## trigonal BGa₃Al₄N₈ in #156
GGA-PBEsol results
electron band mass: 0.28 mₑ

## rhombohedral AuSbSe₂ in #166
r²SCAN results
electron band mass: 0.20 mₑ

## trigonal SnCs₂H₆ in #164
LDA results
electron band mass: 0.35 mₑ

## triclinic CdZn₃Ca₂Se₄Te₂ in #1
GGA-PBEsol results
electron band mass: 0.14 mₑ